Calculated properties

1. amorphous mixed oxide of indium, gallium and zinc in the atomic proportions 1:2:1, Ga atom (bonded to 4 O; 3.36 Å from the defect) at an O vacancy (charge 0; the missing O was bonded to 1 In and 2 Ga; nearest metals Ga at 1.4 Å, In at 1.7 Å, Ga at 2.9 Å, Zn at 3.3 Å and Ga at 3.4 Å): LAK on r2SCAN geometries (remark: such values missed their lab check; a learned potential made the glass) ⁷¹Ga quadrupolar coupling constant C_Q -15.0 MHz
2. Ga2O3 in the amorphous phase, Ga atom (bonded to 4 O; to 5 O without the defect; 3.84 Å from the defect) at an O vacancy (charge +2; the missing O was bonded to 3 Ga; nearest metals Ga at 2.2 Å, Ga at 2.3 Å, Ga at 2.7 Å, Ga at 3.3 Å and Ga at 3.8 Å): r2SCAN (remark: such values missed their lab check; a learned potential made the glass; the sign means little, as η is near 1) ⁷¹Ga quadrupolar coupling constant C_Q 14.5 MHz, EFG asymmetry parameter η 0.99
3. InGaZnO4 in the amorphous phase, Ga atom (with a share of the trapped electrons; neighbours O at 1.86, 1.89 and 1.91 Å; nearest metal Ga at 2.71 Å; 1.53 Å from the defect) at an O vacancy (charge 0; the missing O was bonded to 1 In, 2 Ga and 1 Zn; nearest metals Ga at 1.5 Å, Ga at 1.7 Å, Zn at 2.2 Å, In at 2.4 Å and Ga at 3.5 Å): HSE06 on r2SCAN geometries (remark: such values missed their lab check; a learned potential made the glass) ⁷¹Ga quadrupolar coupling constant C_Q -8.3 MHz, EFG asymmetry parameter η 0.77
4. amorphous mixed oxide of indium, gallium and zinc in the atomic proportions 2:2:1, Ga atom (bonded to 4 O at 1.81 to 1.87 Å) (the higher in coupling of 2 such), defect-free, quenched sample 3: HSE06 on r2SCAN geometries (remark: such values missed their lab check; a learned potential made the glass) ⁷¹Ga quadrupolar coupling constant C_Q -14.3 MHz
5. amorphous In-Ga oxide (In:Ga = 1:1), Ga atom (bonded to 4 O; 3.79 Å from the defect) at interstitial H (charge +1; as a hydroxyl; nearest metals Ga at 2.4 Å, In at 2.6 Å, In at 2.6 Å, In at 2.9 Å and In at 3.2 Å): LAK on r2SCAN geometries (remark: such values missed their lab check; a learned potential made the glass) ⁷¹Ga quadrupolar coupling constant C_Q -25.1 MHz
6. amorphous mixed oxide of indium, gallium and zinc in the atomic proportions 1:4:1, Ga atom (bonded to 5 O; 3.88 Å from the defect) at interstitial H (charge +1; as a hydroxyl; nearest metals Ga at 2.5 Å, In at 2.7 Å, Ga at 2.8 Å, In at 3.1 Å and Ga at 3.2 Å): r2SCAN (remark: such values missed their lab check; a learned potential made the glass) ⁷¹Ga quadrupolar coupling constant C_Q -16.6 MHz, EFG asymmetry parameter η 0.64
7. amorphous mixed oxide of indium, gallium and zinc in the atomic proportions 5:1:3, Ga atom (bonded to 4 O; 2.22 Å from the defect) at interstitial H (charge -1; as H on metal; nearest metals In at 1.9 Å, In at 2.1 Å, Ga at 2.2 Å, Zn at 3.0 Å and Zn at 3.1 Å): r2SCAN (remark: such values missed their lab check; a learned potential made the glass; usually not the lowest form at this charge) ⁷¹Ga quadrupolar coupling constant C_Q -13.3 MHz, EFG asymmetry parameter η 0.53
8. amorphous mixed oxide of indium, gallium and zinc in the atomic proportions 2:1:2, Ga atom (bonded to 4 O; 3.62 Å from the defect) at an O vacancy (charge 0; the missing O was bonded to 1 In and 3 Zn; nearest metals Zn at 1.5 Å, Zn at 1.6 Å, In at 2.0 Å, Zn at 3.1 Å and Ga at 3.6 Å): HSE06 on r2SCAN geometries (remark: such values missed their lab check; a learned potential made the glass) ⁷¹Ga quadrupolar coupling constant C_Q -12.0 MHz
9. amorphous mixed oxide of indium, gallium and zinc in the atomic proportions 1:3:2, Ga atom (bonded to 4 O; 3.65 Å from the defect) at interstitial H (charge -1; as a hydroxyl; nearest metals Zn at 2.4 Å, Zn at 2.5 Å, Ga at 2.5 Å, Zn at 2.8 Å and In at 3.1 Å): r2SCAN (remark: such values missed their lab check; a learned potential made the glass; metals trap two of the electrons, and in HSE06 such forms are almost never as stable as charge +1; includes a lasting rearrangement of the glass) ⁷¹Ga quadrupolar coupling constant C_Q -16.6 MHz, EFG asymmetry parameter η 0.54
10. In-Ga-O in the amorphous phase (In:Ga at. ratio 1:5), Ga atom (bonded to 4 O at 1.84 to 1.87 Å), defect-free, quenched sample 2: HSE06 on r2SCAN geometries (remark: such values missed their lab check; a learned potential made the glass) ⁷¹Ga quadrupolar coupling constant C_Q -6.1 MHz
11. amorphous mixed oxide of indium, gallium and zinc in the atomic proportions 1:3:6, Ga atom (neighbours O at 1.80, 1.83 and 1.85 Å; H at 1.66 Å; nearest metal Zn at 3.09 Å; 1.66 Å from the defect) at an O vacancy holding two H (charge 0; as two H on metals; the missing O was bonded to 1 In, 1 Ga and 2 Zn; nearest metals Ga at 1.8 Å, Zn at 1.8 Å, Zn at 2.5 Å, In at 2.9 Å and Zn at 3.5 Å): HSE06 on r2SCAN geometries (remark: such values missed their lab check; a learned potential made the glass; includes a lasting rearrangement of the glass) ⁷¹Ga quadrupolar coupling constant C_Q 18.0 MHz, EFG asymmetry parameter η 0.55
12. amorphous mixed oxide of indium, gallium and zinc in the atomic proportions 2:3:1, Ga atom (neighbours O at 1.81, 1.86 and 1.88 Å; H at 1.60 Å; nearest metal Zn at 3.06 Å; 1.6 Å from the defect) at an O vacancy holding one H (charge +1; as H on metal; the missing O was bonded to 2 In, 1 Ga and 1 Zn; nearest metals Ga at 1.8 Å, In at 2.1 Å, Zn at 2.5 Å, In at 2.5 Å and In at 3.6 Å): r2SCAN (remark: such values missed their lab check; a learned potential made the glass) ⁷¹Ga quadrupolar coupling constant C_Q -13.8 MHz, EFG asymmetry parameter η 0.87